First-principles data

formula & space group & theory & V/N [A^3/atom] \\
\hline
Br$_6$Cs$_2$GeNi & P$\bar{6}$m2, No. 187 & DFT-r2SCAN & 33.4 \\